At the PET-OMat-S (machine-learned potential) level, ErPdAs (space group F4̄3m) shows a formation enthalpy of -1.08 eV atom⁻¹. According to PBEsol, YbAg₂ (space group Fd3̄m) (remark: doubtful: two programs disagree under PBEsol) has a formation enthalpy of -0.37 eV atom⁻¹. According to PBEsol, InGa₂Al₄P₇ (space group Imm2) has a formation enthalpy of -0.46 eV atom⁻¹. According to r²SCAN, MoIr₃Pt₄ (space group I4/mmm) has a formation enthalpy of -0.05 eV atom⁻¹. At the r²SCAN+D3(BJ)-ATM level, C₁₀H₄Cl₂N₄Se₄ (space group P2₁/c) shows a formation enthalpy of 0.12 eV atom⁻¹. According to PET-OMat-S (machine-learned potential), Al₄SnSiS₂ (space group I4̄) has a formation enthalpy of -0.31 eV atom⁻¹. According to vdW-DF3-opt2, YNbGe (space group I4/mmm) (remark: doubtful: it includes the strain energy of another functional's geometry) has a formation enthalpy of -0.67 eV atom⁻¹. At the PET-OMat-S (machine-learned potential) level, SmCuGe (space group Cmcm) shows a formation enthalpy of -0.68 eV atom⁻¹. According to vdW-DF, V2Zr2Se7Te (space group Pm) (remark: doubtful: it includes the strain energy of another functional's geometry) has a formation enthalpy of -0.98 eV atom⁻¹. At the WC level, Hf3TiO8 (space group I-42m) (remark: doubtful: it includes the strain energy of another functional's geometry) shows a formation enthalpy of -3.57 eV atom⁻¹. According to vdW-DF, NbW₂S₆ (space group Cm) (remark: doubtful: it includes the strain energy of another functional's geometry) has a formation enthalpy of -1.02 eV atom⁻¹. According to HSE06, BeCd₃S₄ (space group P4̄3m) (remark: doubtful: it includes the strain energy of another functional's geometry) has a formation enthalpy of -0.80 eV atom⁻¹. According to r²SCAN, Hf₆InBi (space group Pm3̄) has a formation enthalpy of -0.10 eV atom⁻¹. At the HSE06 level, Ta₂WGe₂ (space group P4/mbm) shows a formation enthalpy of -0.16 eV atom⁻¹. At the PBEsol level, lacunar spinel Ti₄GaS₈ shows a formation enthalpy of -1.34 eV atom⁻¹. At the PBEsol level, Ca₈Zn₆AlCd (space group Cmmm) shows a formation enthalpy of -0.21 eV atom⁻¹.